{"formula": "a-InGaO (In:Ga = 1:2)", "case": "Ga atom (bonded to 5 O at 1.89 to 2.05 Å), defect-free, melt-quenched sample 7", "xc": "LAK on r2SCAN geometries", "remark": "such values missed their lab check; a learned potential made the glass", "nuclear quadrupole coupling constant C_Q of ⁷¹Ga [MHz]": 11.3}